{"formula": "K4H3F", "sg": "I4/mmm, #139", "xc": "PBEsol", "E_form [eV/atom]": -0.84}
{"formula": "CoPTe", "sg": "Pbca, #61", "xc": "HSE06", "ρ [g/cm³]": 7.226, "average nearest-neighbor distance [Å]": 2.324, "unit-cell parameter a [Å]": 5.806, "lattice constant b [Å]": 5.922, "cell parameter along the c axis [Å]": 11.63, "average distance between Te and its 4 nearest neighbours [Å]": 2.538}
{"formula": "RhCu2Zn5", "sg": "C2/m, #12", "case": "neutral rhodium-on-zinc antisite defect (next to 4 Rh and 8 Zn), 32-atom cell", "xc": "PBEsol", "D(E) averaged from about 0.4 eV below to about 0.4 eV above EF [states/eV per atom]": 0.291}
{"formula": "Ni2AsSe2", "sg": "P6_3/mmc, #194", "case": "nanosheet, 4 layers", "xc": "SCAN+rVV10", "calculated E_gap [eV]": 0.00}
{"formula": "Zr2WCrMo2", "sg": "C2/m, #12", "xc": "rSCAN", "remark": "doubtful: it includes the strain energy of another functional's geometry", "E_form [eV/atom]": -0.05}
{"formula": "BaMg2Ge2", "case": "(100)-oriented slab, about 9 Å thick, with Zn for the outermost Mg", "xc": "vdW-DF3-opt2", "workfunction [eV]": 3.66}
{"formula": "Sc4InBiN2 (11-20)", "sg": "P-6m2, #187", "case": "6.6 Å film", "xc": "PBEsol", "surface energy γ [J/m^2]": 1.37}
{"formula": "TiMnO4", "sg": "P2_1/c, #14", "case": "phosphorus dopant on an oxygen site (next to 1 Mn and 2 Ti), 1 in 24", "xc": "PBEsol+DMFT", "largest persistent d-electron local moment in the paramagnet [μB]": 3.909, "largest instantaneous d-electron local moment [μB]": 3.998}